r²SCAN gives the (010) surface plane of ZrSb (space group No. 63) (Sb-terminated, with 2 Sb beneath) an E_surf of 0.91 J m⁻². r2SCAN+U gives the (110) surface plane of AlVSbO6 (space group No. 102) (terminated by 3 O, with Al2V2Sb2O6 beneath) an E_surf of 1.08 J m⁻². r²SCAN predicts that the (20-1) surface plane of dipotassium molybdate (space group No. 12) (K-terminated, with O beneath) has an E_surf of 0.25 J m⁻². r²SCAN predicts that the (01-12) surface plane of SrHf(BO3)2 (space group No. 148) (O-terminated, with B, O, O and SrHf beneath) has an E_surf of 0.77 J m⁻². r²SCAN gives the (111) surface plane of La3YO6 (space group No. 206) (terminated by 3 O, with 3 O and 3 O beneath) an E_surf of 0.78 J m⁻². r²SCAN gives the (0001) surface plane of Sc6WO12 (space group No. 148) (terminated by 3 O, with 3 O and 3 Sc beneath) an E_surf of 0.90 J m⁻². r²SCAN predicts that the (011) surface plane of Y2Si4CN6 (space group No. 14) (terminated by Y (out of YN), with N (out of YN) and SiC beneath) has an E_surf of 2.30 J m⁻². r²SCAN predicts that the (001) surface plane of Ag2CuSbS4 (space group No. 121) (terminated by half a layer of Ag, with 2 S beneath) has an E_surf of 0.38 J m⁻². r²SCAN gives the (10-12) surface of CaZn2As2 (space group P-3m1) (ending in half a plane of Ca over Zn) an E_surf of 0.73 J m⁻². r2SCAN+rVV10 predicts that the (001) surface of GaAlSb2 (space group I-42d) (ending in half a plane of Sb over GaAl) has an E_surf of 0.92 J m⁻². r²SCAN predicts that the (110) surface plane of Ca2PtO4 (space group No. 55) (Ca-terminated, with O beneath) has an E_surf of 1.59 J m⁻². r²SCAN predicts that the (010) surface plane of InSb(P2O7)2 (space group No. 33) (O-terminated, with O and PO beneath) has an E_surf of 0.97 J m⁻².